Calculations on CaY6Te8 (Fm-3m) with r²SCAN+rVV10 yield an average volume per atom of 30.8 Å³ per atom.